Simulation summary

Calculations on the (001) face of cubic cobalt metal [Fm-3m] (film thickness 8.8 Å) with DFT-PBEsol yield an E_vac − EF of 4.8 eV. As measured, Co (fcc, Fm-3m) has a work function of 5 eV.